First-principles data

SG4 gives ZnPdLa3(110) surface in C2/m (film 10.4 angstroms in thickness) (remark: doubtful: it includes the strain energy of another functional's geometry) a surface energy of 1.02 J/m².
HISS predicts that AlZnY2(110) surface in Fm-3m (film 5.0 angstroms in thickness) (remark: doubtful: it includes the strain energy of another functional's geometry) has a surface energy of 1.24 J/m².
PET-OMAD-S (machine-learned potential) predicts that Ga3AgAu4Ca2 in P-4m2 has an elastic constant C44 of 16.17 GPa and a Poisson's ratio (Hill average) of 0.418.
HSE06 predicts that In2Cu6Au in C2/m has a formation energy of -0.07 eV per atom.
r²SCAN predicts that Zn substituting for Al in Mn4AlGe in Pmc21 (1 in 4) (remark: doubtful: the cells may differ in a second way, such as a distortion that only some of them made, so their differences needn't come from the stated change) has a density of states within about 0.4 eV of the Fermi level of 0.585 states/eV per atom, a spin polarisation near the Fermi level of -38.03 %, a net spin moment of the cell of 54.14 μB and a largest spin moment on one atom of 3.636 μB.
AM05 gives the Te_As defect (site 6 of 6) in Al3GaB2As6 in P3m1 (1-in-18 replacement) (remark: doubtful: it includes the strain energy of another functional's geometry) a substitution energy of 1.55 eV.
PBEsol gives NaKRbSb(10-10) surface in P-3m1 (film 14.6 angstroms in thickness) a surface energy of 0.47 J/m².
r2SCAN+rVV10 gives VTa2O6(100) surface in P42/mnm (film 4.8 angstroms in thickness) (remark: not the ground state) an electron affinity of 4.31 eV.
r2SCAN+rVV10 predicts that a sheet of CdCl2-type CoCl2 (1 layer thick) has a cleavage energy of 0.23 J/m².
HSE06 gives the (001) surface of TlCdBr3 in Pnma (22.8 Å film) a calculated band gap of 3.71 eV.
r2SCAN+SOC gives Zn substituting for Pt in ThPt4Ge12 in Im-3 (1 in 8) a density of states within about 0.4 eV of the Fermi level of 0.374 states/eV per atom.
HSE06 gives Fe2EuSi2(101) surface in I4/mmm (film 7.3 angstroms in thickness) a work function of 4.50 eV.
HSE06 predicts that the neutral V_Hf defect (site 1 of 2) in Al3Nb2Hf4C3 in C2/c (24-atom supercell) has a density of states within about 0.4 eV of the Fermi level of 0.339 states/eV per atom.
LDA gives the Sb_Mg defect in orthorhombic MgSiN2 in Pna21 (1-in-8 replacement) (remark: doubtful: it includes the strain energy of another functional's geometry) a substitution energy of 6.37 eV.
AM05 predicts that the Ge_Zn defect (6-fold site) in TiZn2O4 in P4322 (1-in-8 replacement) has a calculated widest gap near the Fermi level of 1.174 eV and a calculated gap between filled and empty levels of 0.279 eV. As measured, undoped TiZn2O4 (cubic inverse spinel, Fd-3m) has an optical gap of 3.44 eV (direct Tauc plot, phase assigned within multiphase powder, diffuse reflectance Tauc plot).
rMS-RPBEl gives the neutral V_Se defect (next to 1 Hg and 3 Zn) in Zn2HgCdSe4 in P1 (32-atom supercell, referenced to the pure elements) (remark: doubtful: it includes the strain energy of another functional's geometry) a formation energy of 1.56 eV.
PET-OMat-S (machine-learned potential) gives the neutral V_Si defect (site 5 of 5) in GeSi3 in P-4m2 (48-atom host supercell, Si-rich regime) a formation energy of 2.48 eV.
PBEsol predicts that Zr2Hf3C2N3 in I4mm has a lowest optical phonon at the zone centre (negative if imaginary) of 93.51 cm⁻¹.
r²SCAN gives In substituting for Sn (site 2 of 3) in Sn5Te7 in P-3m1 (1 in 15) (remark: doubtful: it includes the strain energy of another functional's geometry) a substitution energy of -0.39 eV.
HSE06 predicts that HgCd2MgTe4 in R3m has a calculated smallest direct gap of 1.079 eV.
mBEEF gives Al5Cu4Ni(101) surface in P4/mmm (film 8.7 angstroms in thickness) (remark: doubtful: it includes the strain energy of another functional's geometry) a surface energy of 1.55 J/m².
rev-vdW-DF2 predicts that the neutral V_W defect (site 1 of 4) in MoW4TaN6 in P3m1 (48-atom supercell) has a density of states within about 0.4 eV of the Fermi level of 0.567 states/eV per atom.
v2-sregTM gives Y6Mg2C(001) surface in C2/m (film 22.7 angstroms in thickness) a work function of 3.78 eV.
PBEsol predicts that Fe2Pt3Al in Cmmm has a bulk modulus of 222 GPa.